| formula | space group | case | method | remark | mean NN distance [Å] | height difference between the highest and lowest nuclei in the film [Å] | shortest interatomic distance [Å] |
|---|---|---|---|---|---|---|---|
| TiV2N (titanium vanadium nitride) | P4/nmm | (100) surface, 6.0 Å thick | r2SCAN | - | 2.082 | 4.405 | 1.850 |
| Sn-Au compound SnAu | Pm-3m | (110) surface, 7.4 Å thick | r2SCAN | - | 2.992 | 5.066 | 2.933 |
| Ti4Co5Ag | P4/mmm | (101) surface, 11.7 Å film | r2SCAN | doubtful | 2.478 | 11.34 | 2.322 |
| HfAs (hafnium arsenide) | Cmcm | (010) surface, 9.7 Å thick | r2SCAN | - | 2.674 | 8.052 | 2.615 |